Crystal & Case & Functional & Remark & Result \\
\hline
SiF$_3$I* ⟶ SiF$_2$I* + F* at the Ni-terminated (100) facet of δ-phase Ni$_2$Si (lattice constants b < a < c) & - & rev-vdW-DF2 & this method missed its lab check; DFT didn't follow the whole path & E$_a$ from the adsorbed reactant 0.79 eV; TS energy vs. gas-phase reactant 0.00 eV \\
the reaction CH3C(CH)C(CH2)CH3* → CH3C(C)C(CH2)CH3* + H* on Ru(0001) & - & rev-vdW-DF2 & this method missed its lab check & E$_a$ from the adsorbed reactant 0.25 eV \\
elementary step *Cp → *cyclo[CCHCHCHCH] + *H on the Al/Ni termination of NiAl(110) & - & r2SCAN+rVV10//rev-vdW-DF2 & the same calculation in rev-vdW-DF2 missed its lab check; the barrier may be too low, as DFT didn't follow the whole path & E$_a$ from the adsorbed reactant 1.13 eV \\
the reaction CH3C(CH2)CH3* → CH3C(CH)CH3* + H* on Ir(111) & - & RPBE//rev-vdW-DF2 & - & E$_a$ from the adsorbed reactant 0.34 eV; TS energy vs. gas-phase reactant 0.32 eV \\
the reaction TiI4* → TiI3* + I* on Si-terminated C54-TiSi2(111) precovered with 17.6 Ti per nm² & 1.36 nm² cell & rev-vdW-DF2 & this method missed its lab check on clean surfaces' barriers; an adsorbed state may be short-lived; it may split as it lands & E$_a$ from the adsorbed reactant 0.16 eV \\
surface reaction Mo(NH)F$_2$(ads) → MoF$_2$(ads) + NH(ads) on Mo/N-terminated β-Mo$_2$N(001) & - & optB88-vdW//rev-vdW-DF2 & the same calculation in rev-vdW-DF2 missed its lab check & E$_a$ from the adsorbed reactant 1.17 eV \\
breakdown of Al(CH$_3$)$_2$I already adsorbed on molybdenum (321) into Al(CH$_3$)I* and CH$_3$* & - & optB88-vdW//rev-vdW-DF2 & the same calculation in rev-vdW-DF2 missed its lab check; the saddle is mainly another motion than the bond's breaking; a reactant or product has no intact minimum; further bonds break past the saddle & E$_a$ from the adsorbed reactant 0.01 eV; TS energy vs. gas-phase reactant -3.01 eV \\
reaction Ni(iPr-dad)* → Ni* + iPr-dad* on Ni/Si-terminated NiSi(111) & iPr-dad: 1,4-diisopropyl-1,4-diazabutadiene & RPBE//rev-vdW-DF2 & the barrier may be too low, as DFT didn't follow the whole path; the barrier may be far too high, as the path may not begin at the reactant's lowest pose & E$_a$ from the adsorbed reactant 0.79 eV \\
cyclo[CH(SiH$_3$)CHCHCHCH]* ⟶ (Cp)* + SiH$_3$* on CoSi$_2$(110) with mixed Co/Si termination & - & optB88-vdW//rev-vdW-DF2 & the same calculation in rev-vdW-DF2 missed its lab check; it probably has a faster way to split & E$_a$ from the adsorbed reactant 2.18 eV; TS energy vs. gas-phase reactant 0.81 eV \\
loss of hydrogen to the surface, cyclo[CCH$_2$CH$_2$CHCHCHCH$_2$CH]* → cyclo[CCH$_2$CHCHCHCHCH$_2$CH]* + H*, on Al-terminated θ-CuAl$_2$(001) & - & RPBE//rev-vdW-DF2 & - & E$_a$ from the adsorbed reactant 1.34 eV \\
bond scission of adsorbed SiHF that gives SiF* and H* on rhodium (211) & - & r2SCAN+rVV10//rev-vdW-DF2 & the same calculation in rev-vdW-DF2 missed its lab check; the slab's lower magnetic state isn't used & E$_a$ from the adsorbed reactant 0.10 eV \\
bond scission of adsorbed NH$_2$ that gives NH* and H* on copper (111) & - & RPBE//rev-vdW-DF2 & - & E$_a$ from the adsorbed reactant 1.57 eV \\